First-principles data

Calculations on Ir_3 on Si(100)-(2×1) fully terminated by F at one F per dimer atom (putative ground state, reactive adsorption included) with PBEsol (remark: the same calculation in r2SCAN+rVV10 missed its lab check; may include a change of the surface itself; an atom lies within the surface; it reacts with the surface, and a lower structure may well be missing) yield an E_form per atom (vs. bulk metal) of 0.33 eV and an Eb/n relative to isolated gas-phase atoms (positive = bound) of 8.04 eV.

Calculations on Ag3 on S-deficient monolayer MoS2 (freestanding, one S vacancy per 16 top S sites) (best structure from the search, no reaction with the substrate) with PBEsol (remark: the same calculation in r2SCAN+rVV10 missed its lab check) yield an E_form per atom (vs. bulk metal) of 0.95 eV and an Eb/n relative to isolated gas-phase atoms (positive = bound) of 2.14 eV.

With r2SCAN+rVV10, we obtain for the clean TiN(100) surface with an adsorbed Pd_5 cluster (best structure from the search, no reaction with the substrate) (remark: this method missed its lab check; this method wrongly makes the bulk metal magnetic) an E_form per atom (vs. bulk metal) of 0.85 eV.